Ni_Ga⁰ in Zr₂PdNiCu₂Ga₂ (P-4m2, #115) (32-site supercell) was studied in DFT (r2SCAN), where its mean outward relaxation of the nearest neighbours around the defect equals -0.010 angstrom and its maximum atomic displacement in the host lattice equals 0.235 angstrom.
V_Al⁰ (9-fold site) in Sc-Ni-Al compound Sc₃NiAl₅ (P31m, #157) (27-site supercell) was studied in DFT (r2SCAN), where its mean outward relaxation of the nearest neighbours around the defect equals -0.024 angstrom and its maximum atomic displacement in the host lattice equals 0.056 angstrom.
Se_Pd⁰ in palladium bismuth selenide PdBiSe (P3m1, #156) (27-site supercell) was studied in DFT (r2SCAN), where its mean outward relaxation of the nearest neighbours around the defect equals 0.211 angstrom and its maximum atomic displacement in the host lattice equals 0.240 angstrom.
Within DFT-PBEsol, a neutral Co-on-Pt antisite (next to 4 Co, 6 Ni and 2 Pt) in Co2Pt3Ni4 (C2/m) (36-atom cell) is found to have a mean outward relaxation of the nearest neighbours around the defect of -0.052 angstrom and a maximum atomic displacement in the host lattice of 0.064 angstrom.
Within DFT (r2SCAN), V_Rh⁰ in Ir-Rh-Pd compound IrRhPd (P-3m1, #164) (54-site supercell) is found to have a mean outward relaxation of the nearest neighbours around the defect of -0.043 angstrom and a maximum atomic displacement in the host lattice of 0.061 angstrom.
Hg_Zn⁰ (site 4 of 5) in Hg₃Zn₅S₄Se₄ (Pm, #6) (32-site supercell) was studied in DFT (r2SCAN), where its mean outward relaxation of the nearest neighbours around the defect equals 0.176 angstrom and its maximum atomic displacement in the host lattice equals 0.187 angstrom.
Within DFT (r2SCAN), a neutral Pb vacancy (next to 1 S, 2 Se and 3 Te) in Pb4SSeTe2 (P2/m) (32-atom cell) is found to have a mean outward relaxation of the nearest neighbours around the defect of 0.060 angstrom and a maximum atomic displacement in the host lattice of 0.178 angstrom.
Within DFT (r2SCAN), a neutral La vacancy in LaNi3Zn2 (P6/mmm) (36-atom cell) is found to have a mean outward relaxation of the nearest neighbours around the defect of 0.028 angstrom and a maximum atomic displacement in the host lattice of 1.382 angstrom.
Within DFT (r2SCAN), In_Ca⁰ in Ca-Pt-In-Ga compound Ca₂Pt₃InGa₄ (P-4m2, #115) (30-site supercell) is found to have a mean outward relaxation of the nearest neighbours around the defect of 0.006 angstrom and a maximum atomic displacement in the host lattice of 0.167 angstrom.
V_Ge⁰ (site 5 of 5) in tin germanide SnGe₅ (P-3m1, #164) (36-site supercell) was studied in DFT (r2SCAN), where its mean outward relaxation of the nearest neighbours around the defect equals -0.303 angstrom and its maximum atomic displacement in the host lattice equals 0.509 angstrom.
Within DFT (r2SCAN), a neutral Co-on-La antisite in La2Co3PtAs4 (P-4m2) (30-atom cell) is found to have a mean outward relaxation of the nearest neighbours around the defect of -0.032 angstrom and a maximum atomic displacement in the host lattice of 0.139 angstrom.
V_Hf⁰ in hafnium zirconium nitride HfZr₂N₃ (P-6m2, #187) (48-site supercell) was studied in DFT (r2SCAN), where its mean outward relaxation of the nearest neighbours around the defect equals 0.113 angstrom and its maximum atomic displacement in the host lattice equals 0.116 angstrom.
Within DFT-PBEsol, V_Eu⁰ in europium carbide EuC₂ (I4/mmm, #139) (24-site supercell) is found to have a mean outward relaxation of the nearest neighbours around the defect of 0.092 angstrom and a maximum atomic displacement in the host lattice of 0.456 angstrom.
Within DFT (r2SCAN), V_La⁰ in lanthanum yttrium sulfide La₃Y₅S₈ (R-3m, #166) (32-site supercell) is found to have a mean outward relaxation of the nearest neighbours around the defect of -0.027 angstrom and a maximum atomic displacement in the host lattice of 0.037 angstrom.
V_Sc⁰ in Y-Sc-Cu compound Y₂ScCu₃ (P4/mmm, #123) (24-site supercell) was studied in DFT (r2SCAN), where its mean outward relaxation of the nearest neighbours around the defect equals 0.269 angstrom and its maximum atomic displacement in the host lattice equals 0.471 angstrom.
Within DFT-PBEsol, V_Si⁰ (site 7 of 7) in Si₁₁C (Pmm2, #25) (48-site supercell) is found to have a mean outward relaxation of the nearest neighbours around the defect of 0.158 angstrom and a maximum atomic displacement in the host lattice of 0.605 angstrom.
Within DFT (r2SCAN), V_Cu⁰ in copper platinum fluoride CuPtF₆ (P-31c, #163) (48-site supercell) is found to have a mean outward relaxation of the nearest neighbours around the defect of 0.110 angstrom and a maximum atomic displacement in the host lattice of 0.135 angstrom.
Within DFT (r2SCAN), Au_Pd⁰ in Pd-Au compound Pd₂Au (I4/mmm, #139) (27-site supercell) is found to have a mean outward relaxation of the nearest neighbours around the defect of 0.014 angstrom and a maximum atomic displacement in the host lattice of 0.018 angstrom.
Ag_Al⁰ in Mg-Ag-Al compound MgAg₆Al (P4/mmm, #123) (32-site supercell) was studied in DFT (r2SCAN), where its mean outward relaxation of the nearest neighbours around the defect equals 0.030 angstrom and its maximum atomic displacement in the host lattice equals 0.035 angstrom.
Within r2SCAN+rVV10, a neutral Ti-on-Pd antisite in TiPdTe4 (P-3m1) (24-atom cell) is found to have a mean outward relaxation of the nearest neighbours around the defect of 0.069 angstrom and a maximum atomic displacement in the host lattice of 0.241 angstrom.
Al_Y⁰ in Y-Ni-Al compound YNi₄Al (Cmmm, #65) (36-site supercell) was studied in DFT (r2SCAN), where its mean outward relaxation of the nearest neighbours around the defect equals -0.063 angstrom and its maximum atomic displacement in the host lattice equals 0.251 angstrom.
Within DFT (r2SCAN), Se_S⁰ (site 4 of 5) in Cd₅ZnS₅Se (Cm, #8) (36-site supercell) is found to have a mean outward relaxation of the nearest neighbours around the defect of 0.086 angstrom and a maximum atomic displacement in the host lattice of 0.092 angstrom.
A neutral Mg vacancy (next to 1 Ca, 10 Mg and 1 Zr) in CaMg14Zr (P-6m2) (32-atom cell) was studied in DFT (r2SCAN), where its mean outward relaxation of the nearest neighbours around the defect equals -0.140 angstrom and its maximum atomic displacement in the host lattice equals 2.023 angstrom.
V_Ca⁰ (site 1 of 2) in calcium fluoride CaF₂ (P-62m, #189) (27-site supercell) was studied in DFT (r2SCAN), where its mean outward relaxation of the nearest neighbours around the defect equals 0.130 angstrom and its maximum atomic displacement in the host lattice equals 0.210 angstrom.
Y_Sn⁰ in Y₄SnPTe₂ (P2/m, #10) (32-site supercell) was studied in DFT (r2SCAN), where its mean outward relaxation of the nearest neighbours around the defect equals 0.120 angstrom and its maximum atomic displacement in the host lattice equals 0.546 angstrom.
Within DFT (r2SCAN), a neutral Te vacancy in Ag2ZnSiTe4 (I-42m) (32-atom cell) is found to have a mean outward relaxation of the nearest neighbours around the defect of -0.505 angstrom and a maximum atomic displacement in the host lattice of 1.195 angstrom.
V_Cu⁰ in Pd-Cu compound Pd₇Cu (Fm-3m, #225) (32-site supercell) was studied in DFT (r2SCAN), where its mean outward relaxation of the nearest neighbours around the defect equals -0.013 angstrom and its maximum atomic displacement in the host lattice equals 0.013 angstrom.
Within DFT (r2SCAN), a neutral Sc vacancy in Ba3Sc2WO9 (P-3m1) (30-atom cell) is found to have a mean outward relaxation of the nearest neighbours around the defect of 0.146 angstrom and a maximum atomic displacement in the host lattice of 0.356 angstrom.
A neutral Zr-on-Si antisite (site 4 of 4) in Zr3NbSi4C8 (Pm) (32-atom cell) was studied in DFT (r2SCAN), where its mean outward relaxation of the nearest neighbours around the defect equals 0.222 angstrom and its maximum atomic displacement in the host lattice equals 0.312 angstrom.
V_Si⁰ in yttrium gold aluminum silicide Y₃AuAl₃Si₂ (P31m, #157) (27-site supercell) was studied in DFT (r2SCAN), where its mean outward relaxation of the nearest neighbours around the defect equals -0.020 angstrom and its maximum atomic displacement in the host lattice equals 0.084 angstrom.
Within DFT-PBEsol, V_H⁰ (2-fold site) in barium cadmium hydride Ba₂CdH₆ (I4/mmm, #139) (36-site supercell) is found to have a mean outward relaxation of the nearest neighbours around the defect of -0.061 angstrom and a maximum atomic displacement in the host lattice of 0.103 angstrom.
Al_Cu⁰ (next to 3 Al, 6 Cu and 3 Ni) in Ni-Cu-Al compound NiCu₂Al₂ (R3m, #160) (35-site supercell) was studied in DFT (r2SCAN), where its mean outward relaxation of the nearest neighbours around the defect equals 0.024 angstrom and its maximum atomic displacement in the host lattice equals 0.069 angstrom.